First-principles data

orthorhombic IrTiO4 in Cmmm
functional: SevenNet-l3i5 (machine-learned potential)
bulk modulus B0: 233 GPa

Sb4TeS5, atomically thin sheet
functional: DFT-LDA
remark: doubtful
ionization potential (IP): 5.2 eV

trigonal Ga3InSe4 in P3m1, bismuth dopant on a selenium site (site 4 of 4), sublattice concentration 1/16
functional: rev-vdW-DF2
substitution energy E_sub: 1.9 eV

HfTiC in R3m
functional: DFT (PBEsol)
a: 3.170 angstrom
unit-cell edge length c: 14.90 angstrom
mass density: 9.155 g/cm³
average nearest-neighbor distance: 2.159 angstrom
shortest interatomic contact: 2.109 angstrom

hexagonal GaNiMn in P6_3/mmc, copper dopant on a manganese site, sublattice concentration 1/12
functional: DFT (PBEsol)
substitution energy E_sub: 0.1 eV

geikielite (magnesium titanate)
functional: DFT (r2SCAN)
mass density: 3.903 g/cm³
average nearest-neighbor distance: 1.906 angstrom
a: 5.055 angstrom
unit-cell edge length c: 13.86 angstrom
average distance between Mg and its 6 nearest neighbours: 2.096 angstrom
lab value: density = 3.896 g/cm³ (geikielite, ilmenite type, 299 K, X-ray diffraction), a = 5.05, c = 13.93 Å (E2_2)

trigonal Zn2Cd2S3Te (11-20) in P3m1, d_slab = 10.1 Å
functional: PBEsol+D3
remark: doubtful: it includes the strain energy of another functional's geometry
surface energy: 0.4 J/m²

monoclinic GaIn5Se6 in Cm, atomically thin sheet, number of layers: 2
functional: r²SCAN+D3(BJ)
average nearest-neighbor distance: 2.594 angstrom
vertical distance between the top and bottom atoms: 13.84 angstrom
mean spacing of neighbouring layers: 8.414 angstrom

InBiSe3, neutral vacant selenium site (next to 3 Bi and 3 In) in a sheet, 35-atom cell, chemical potentials of the pure elements
functional: DFT (PBEsol)
ΔEf: 1.8 eV

Bi2Te3 in R-3m, sheet, 1 layer
functional: PET-MAD-S 1.6+D3(BJ) (machine-learned potential)
cleavage energy: 0.3 J/m²

BiSbSeTe2 in P21/m, sheet, 2 layers
functional: PBE+D3(BJ)
theoretical energy band gap: 0.4 eV

Bi2O2Se in I4/mmm, (101) surface, 7.4 Å film
functional: DFT-LDA
E_vac − E_CBM: 3.4 eV

triclinic TiGeSi2N4O2 in P1
functional: DFT (PBE)
V/N: 14 Å3/atom

Mg2SiGeN4 in Pc
functional: DFT (PBE)
V/N: 12 Å3/atom

monoclinic GaIn5Sb6 in Cm
functional: SevenNet-l3i5+D3(BJ) (machine-learned potential)
Hill-averaged shear modulus GH: 12.30 GPa
E_Hill: 33.47 GPa
highest Γ-point phonon frequency of the simulation cell: 187.3 cm^-1
Poisson's ratio (Hill): 0.360
Vickers hardness (empirical model): 1.858 GPa
speed of sound (longitudinal, polycrystalline): 3.169 km s⁻¹

GaAlN2 in R3m, Sn substituting for Ga (site 2 of 4), 25% Sn
functional: HSE06+D3(BJ)
remark: doubtful: the moment doesn't fit the electron count, so bands are partly filled on this k-mesh
theoretical largest spacing between adjacent energy levels near the Fermi level: 0.989 eV
theoretical HOMO-LUMO gap: 0.000 eV
net μ_spin per cell: 0.520 μ_B
largest atomic spin magnetic moment: 0.130 μ_B

alpha-bismuth ferrite, lanthanum dopant on an iron site, sublattice concentration 1/6
functional: DFT (PBE)
remark: doubtful
substitution energy E_sub: -3.9 eV

tetragonal Al2NiCo (1 1 0) in P4/mmm, d_slab = 8.0 Å
functional: DFT-LDA
remark: doubtful: it includes the strain energy of another functional's geometry
surface energy: 2.2 J/m²

orthorhombic Ga2In3P3As2 in Imm2
functional: DFT-LDA
me*: 0.03 m_0

trigonal Ti3WN4 in P-3m1, neutral vacant nitrogen site (next to 6 Ti), cell size N_atoms = 32
functional: DFT-LDA
average DOS within approximately ±0.4 eV of the Fermi level: 0.462 states/eV per atom

orthorhombic Au2LiKS2 (0 1 0) in Amm2, d_slab = 11.7 Å
functional: HSE06@PBE
remark: doubtful: the cells may differ in a second way, such as a distortion that only some of them made, so their differences needn't come from the stated change
E_vac − E_CBM: 2.5 eV

monoclinic Al3YP4 in Cm
functional: DFT (PBEsol)
me*: 0.56 m_0

monoclinic CoC2N2S2 in C2/m, neutral vacant sulfur site, cell size N_atoms = 28
functional: rVV10
net μ_spin per cell: 4 μ_B
largest atomic spin magnetic moment: 0.804 μ_B

dhcp Al in P63/mmc, neutral Al vacancy (site 1 of 2), 36-atom cell
functional: AM05
average DOS within approximately ±0.4 eV of the Fermi level: 0.421 states/eV per atom